## Pb₄SnSSe₄ in R3m, rhombohedral, P_{S} defect, 1 in 4
r2SCAN meta-GGA results
a: 4.296 Å
lattice constant c: 52.98 Å
average of the 6 shortest interatomic distances from the doping site: 2.894 Å
change in cell volume per atom: -0.776 %

## CaPd₂GeSi in I4mm, tetragonal, (100) slab, 4.2 Å film
DFT (PBEsol) results
work function φ: 4.02 eV

## TiTe₂ in R3̄m, rhombohedral, sheet, 1 layer
r2SCAN+D3(BJ) results
mean nearest-neighbour distance: 2.768 Å
thickness between the outermost atoms: 3.430 Å
a: 3.762 Å

## MgCdZnTe₃ in Imm2, orthorhombic, (010) slab, 6.7 Å film
r2SCAN+rVV10 results
ionization energy: 5.54 eV

## LuSc₃H₄O₄Se₄ in Cm, monoclinic
MACE-MPA-0+D3(BJ) (machine-learned potential) results
B0: 74 GPa

## SrMo2Si2C in P4/mmm, neutral Si vacancy, 24-atom cell, from the pure elements
PET-OMat-S (machine-learned potential) results
ΔEf: 1.62 eV

## Ti₂Nb₂In in C2/m, monoclinic
HSE06 hybrid DFT results
mean density of states in a window of roughly ±0.2 eV centred on EF: 0.785 states/eV per atom

## Ti₄C₃N in Pm3̄m, cubic, C_{N}⁰ defect, 32-atom cell, from the pure elements
DFT (PBEsol) results
ΔEf: 2.21 eV

## KLuO2 in P63/mmc, (11-20) surface, 8.4 Å film
r2SCAN+D3(BJ)-ATM results
EA: 0.93 eV

## SrCaHgP2 in Cmc21, (100) surface, 8.5 Å film
vdW-DF3-opt1 results
ionization energy: 4.12 eV

## PuCo₂Si₂ in Fmmm, orthorhombic
DFT-LDA results
mean density of states in a window of roughly ±0.4 eV centred on EF: 1.772 states/eV per atom
maximum atom-resolved spin moment: 4.590 Bohr magnetons

## FeN₂ in Pnnm, orthorhombic, (010) slab, 9.1 Å film
DFT (PBEsol) results
work function φ: 4.25 eV

## Sc₅RuAu₄ in P4/mmm, tetragonal, (101) slab, 12.9 Å film
DFT (PBEsol) results
remark: doubtful
mean density of states in a window of roughly ±0.2 eV centred on EF: 0.822 states/eV per atom

## Y2ScAu in Imm2, (010) surface, 5.1 Å film
MS-B86bl results
remark: doubtful: it includes the strain energy of another functional's geometry
surface formation energy: 0.98 J m-2

## TaWMoSe₆ in Cm, monoclinic, Mo_{Se}⁰ defect (site 3 of 6), 27-atom cell
r2SCAN+rVV10 results
mean outward displacement of first-shell atoms from the defect site: -0.054 Å
largest atomic shift in the host crystal: 0.151 Å

## Sr₂Cu₄SnGe₃ in P4̄m2, tetragonal, V_{Sn}⁰ defect, 40-atom cell
r2SCAN meta-GGA results
mean outward displacement of first-shell atoms from the defect site: -0.033 Å
largest atomic shift in the host crystal: 0.114 Å